DFT results

r²SCAN gives Rb₂CuHCl₆ (I4/mmm) a band gap Eg neglecting spin-orbit coupling (r2SCAN) of 0.93 eV.

r²SCAN gives Ag2Zn3Ga3 (C2/m) an unscreened plasma energy of the conduction electrons of 6.96 eV, a minimum Drude plasma frequency over polarization directions of 5.48 eV, a position of the lowest plasmon resonance of 12.12 eV, a plasmonic figure of merit −ε′/ε″ at 633 nm of 0.48, a solar-weighted absorptance of an optically thick sample of 22 % and a T_lum (film thickness 10 nm) of 11 %.